Computed values

Au₃Cu₅ (Cmmm), at 12 GPa by EAM (force field) (remark: without LO-TO splitting) → ω_max(Γ) 250 cm-1
Ca₂AuBi (Fm-3m) by PET-OMat-S (machine-learned potential) (remark: without LO-TO splitting) → ω_max(Γ) 164 cm-1